ordered CdSnAsP₀.₅Sb₀.₅ [C2] | MS2 (remark: doubtful: it includes the strain energy of another functional's geometry) | enthalpy of mixing ΔH_mix from the C2 end members Cd₂Sn₂As₃Sb and Cd₂Sn₂P₃Sb -2.212 meV/atom